Calculated properties

## Ir3RhAl4 (space group I4/mmm)
PET-OMAD-S (machine-learned potential) results
formation energy: -0.97 eV/atom

## Bi3Te2Se2 (space group C2/m), (110) surface, 8.3 Å film
HSE06 results
calculated band gap: 0.31 eV

## ZrMnPt2, (100) film, about 8 Å thick, with Ti for the outermost Mn
PBEsol+DMFT results
largest lasting moment of a d shell in the paramagnet: 3.247 μB
largest instantaneous moment of a d shell: 3.461 μB

## Al5 Co1 Cu3 Ni1 (space group P4mm), (110) facet, 8.2 Å thick layer
r²SCAN results
magnetic moment: 0.07 μB/atom

## Ge5 Si11 (space group Cm), P dopant on a Si site (P_{Si}) (site 11 of 11), substituted fraction x = 1/22
r²SCAN results
substitution energy: 0.40 eV

## Co1 Ga1 Ge1 Ru1 (space group F4̄3m), Hg dopant on a Ga site (Hg_{Ga}), substituted fraction x = 1/8
vdW-DF3-opt1 results
density of states within about 0.4 eV of the Fermi level: 0.479 states/eV per atom

## Bi3 S2 Sb1 Se4 (space group Pm)
r2SCAN+D3(BJ) results
electron effective mass: 0.20 m_e

## Au2 Mg3 Zn4 (space group C2/m), Cd dopant on a Zn site (Cd_{Zn}) (next to 2 Au, 6 Mg and 2 Zn), substituted fraction x = 1/16
vdW-DF3-opt1 results
density of states within about 0.4 eV of the Fermi level: 0.267 states/eV per atom

## C5 Nb2 Ta2 Ti1 (space group R3m), neutral antisite Ta on the Nb sublattice (Ta_{Nb}) (site 1 of 2), 40-atom supercell
SOGGA results
density of states within about 0.4 eV of the Fermi level: 0.327 states/eV per atom

## Fe4Pt4Ni5 (space group P-1), Ga substituting for Ni (next to 4 Fe and 8 Ni), 1 in 10
PBEsol results
density of states within about 0.4 eV of the Fermi level: 0.933 states/eV per atom
spin polarisation near the Fermi level: -44.31 %
net spin moment of the cell: 30.54 μB
largest spin moment on one atom: 2.900 μB

## Fe2PdNi (space group I4/mmm), (100) surface, 7.2 Å film
EAM (force field) results
surface energy: 1.68 J/m2

## Al2 S1 Se1 Te1 (space group Cc)
PBEsol results
shear modulus (Hill average): 18.43 GPa
Young's modulus (Hill average): 44.78 GPa
highest zone-centre vibration of the computed cell: 455.2 cm⁻¹
energy of mixing from Al2Se2Te and Al2S2Te in the I41md structure: 0.431 meV/atom
Poisson's ratio (Hill average): 0.215
longitudinal speed of sound in a polycrystal: 3.709 km/s

## Mo1 N4 Sc3 (space group P2/c)
r2SCAN+SOC results
remark: doubtful: it includes the strain energy of another functional's geometry
formation energy: -1.78 eV/atom

## K3 O4 Pt2 (space group Cmcm), neutral vacant Pt site (Va_{Pt}) (site 2 of 2), 36-atom supercell
r²SCAN results
remark: doubtful: the average over energy may be far from the value at the Fermi level itself, and can even change the other way
density of states within about 0.4 eV of the Fermi level: 0.602 states/eV per atom

## A15 V₃Sn, Ti dopant on a Sn site (Ti_{Sn}), substituted fraction x = 1/8
r²SCAN results
density of states within about 0.4 eV of the Fermi level: 1.197 states/eV per atom

## Ga1 N1 Sc2 Y1 (space group P4/mmm), neutral O in an interstitial position (Oᵢ), 30-atom supercell
rMS-RPBEl results
density of states within about 0.4 eV of the Fermi level: 0.423 states/eV per atom

## Ag1 Au3 O4 (space group P1̄)
MACE-MPA-0 (machine-learned potential) results
transverse speed of sound in a polycrystal: 1.442 km/s
elastic Debye temperature: 189.5 K

## TiS (space group P-6m2)
v2-sregTM results
density of states within about 0.4 eV of the Fermi level: 0.293 states/eV per atom

## Ag5 In1 Sr1 (space group I4̄m2)
PBEsol results
formation energy: -0.20 eV/atom

## RuRh8, (100) film, about 8 Å thick ({110} on the underlying cubic axes), with Co for the outermost Rh
PBEsol results
work function: 4.62 eV

## NbV2 (space group P63/mmc), (10-10) surface, 13.1 Å film
HSE06 results
calculated band gap: 0.00 eV

## C5 Mo1 Si2 Ta2 (space group P3m1), Ga dopant on a Si site (Ga_{Si}) (site 1 of 2), substituted fraction x = 1/8
optB86b-vdW results
remark: doubtful: it includes the strain energy of another functional's geometry
substitution energy: 0.69 eV

## Au1 Cu4 Rh1 (space group F4̄3m)
HLE17 results
density of states within about 0.4 eV of the Fermi level: 0.353 states/eV per atom

## La2 P1 Sb2 Sc2 (space group I4/mmm), (100) facet, 7.2 Å thick layer
r²SCAN results
calculated band gap: 0.00 eV

## W4Ru3Ni (space group Fmmm)
PBEsol+DMFT results
largest lasting moment of a d shell in the paramagnet: 0.060 μB
largest instantaneous moment of a d shell: 1.531 μB
mass enhancement of the quasiparticles: 1.095

## Al1 Pd2 Y1 (space group P6₃/mmc), neutral antisite Al on the Y sublattice (Al_{Y}), 32-site supercell, all Δμ = 0 relative to the elemental phases
AM05 results
remark: doubtful: it includes the strain energy of another functional's geometry
formation energy: 1.51 eV

## half-Heusler ScPtSn, (110) facet, 6.7 Å thick layer
PBEsol results
work function: 4.03 eV

## InGaAlB2Sb5 (space group Cm)
LDA results
remark: doubtful: it includes the strain energy of another functional's geometry
energy of mixing from InGaAl3Sb5 and InGaB3Sb5 in the Cm structure: 39.03 meV/atom

## Bi1 Si1 Te3 (space group R3̄)
rVV10 results
volume: 34.3 Å³/atom

## Mg1 Rh1 Zn1 (space group I4mm), Ag dopant on a Mg site (Ag_{Mg}), substituted fraction x = 1/9
PBEsol results
density of states within about 0.4 eV of the Fermi level: 0.308 states/eV per atom

## B1 Mg2 Pd2 Pt4 (space group I4/mmm)
v2-sregTM results
density of states within about 0.2 eV of the Fermi level: 0.490 states/eV per atom

## Ti4CoZn3 (space group P4/mmm)
PBEsol+DMFT results
largest lasting moment of a d shell in the paramagnet: 0.391 μB
largest instantaneous moment of a d shell: 1.745 μB
mass enhancement of the quasiparticles: 1.363